Formula; Symmetry; Theory; TCR at 300 K [% per K]; ρ(77 K) [μΩ-cm]; ρ_wire (8 nm, 300 K, best of three axes) [μΩ-cm]; Current-weighted electron mean free path at 300 K [nm]; Drude relaxation time at 300 K [fs]; Electronic contribution to the thermal conductivity at 300 K (Wiedemann–Franz law) [W/(m·K)]
Y₃SiTe₂; Immm; PBEsol with spin–orbit coupling; 0.36; 3.9; 34; 10; 15; 31